Calculated properties

Calculations on Pr3BiO4Br4 in Pmm2 with HSE (remark: 4f levels left out) yield a calculated band gap of 4.6 eV.

Calculations on Pr2Mo3O12 in C2/c, no. 15 with r²SCAN (remark: 4f levels left out) yield a calculated band gap of 4.0 eV.

With r2SCAN+rVV10, we obtain for TaVO4 in I41md, no. 109 a calculated band gap of 0.4 eV.

Calculations on alpha-AgGaO2 in R-3m, no. 166 with r2SCANh yield a calculated band gap of 1.9 eV. When it is measured, the band gap is 2.38 eV (α, delafossite).

With r2SCAN+rVV10, we obtain for Na4PbO4 in P-1 a calculated band gap of 1.8 eV.

Calculations on LaGa2Al2 in I4/mmm with r²SCAN yield a calculated band gap of 0.0 eV.

With HSE06+D3, we obtain for Mg2Ga2Se4S in P-3m1, no. 164 a calculated band gap of 1.8 eV.

With r2SCAN+rVV10, we obtain for K2TeS3 in Pnma, no. 62 a calculated band gap of 2.4 eV.

Calculations on Fe13Sb3 in Pm-3m with r²SCAN yield a calculated band gap of 0.0 eV.

With HSE, we obtain for MgSnTeO6 in P-31c, no. 163 a calculated band gap of 4.1 eV.

Calculations on Sr2LaTa3O11 in Imm2, no. 44 with HSE yield a calculated band gap of 4.3 eV.

Calculations on InVO4 in I41/amd, no. 141 with an optimally tuned hybrid with spin-orbit coupling yield a calculated band gap of 4.6 eV.

With HSE, we obtain for palmierite-type Ba3Nb2O8 a calculated band gap of 6.1 eV.

Calculations on Li2NiSn2 in I41/amd, no. 141 with r²SCAN yield a calculated band gap of 0.0 eV.

Calculations on tetragonal TlInSe2 in I4/mcm, no. 140 (start: r²SCAN) with GW (G0W0@r2SCAN) yield a calculated band gap of 1.6 eV. Experiment gives it a band gap of 1.22 eV (single crystal, 300 K, indirect).

Calculations on YCuIn in P-62m, no. 189 with r2SCAN+rVV10 yield a calculated band gap of 0.0 eV.